DFT results

1. Br4C6NaO2 (P2_1/c), at 300 K: r2SCAN+rVV10 lattice thermal conductivity 0.85 W/(m K), isotopically pure lattice thermal conductivity 0.86 W/(m K), lattice thermal conductivity in 100 nm grains 0.78 W/(m K), lattice thermal diffusivity 0.55 mm²/s, isochoric heat capacity 1.56 MJ/(m³ K), heat capacity weighted anharmonic linewidth percent of frequency 3.6
2. OTeZr (P4/nmm), at 300 K: r2SCAN+rVV10 lattice thermal conductivity (a) 14 W/(m K), lattice thermal conductivity (b) 14 W/(m K), lattice thermal conductivity (c) 2.1 W/(m K)